Task: estimate the r2SCAN result for Sn₂YLaSb₂O₁₂ (space group #157) (ε_biax = +1.5% in the (0001) plane).
Answer: theoretical minimum direct band gap 2.509 eV

Task: estimate the MACE-MPA-0 (machine-learned potential) result for Ru3CoAl4 (space group I4/mmm) (+1.5% biaxial strain in the (110) plane, other dimensions held).
Answer: strain-induced change in total energy 8.153 meV per atom and mean in-plane stress (negative in compression) 6.375 GPa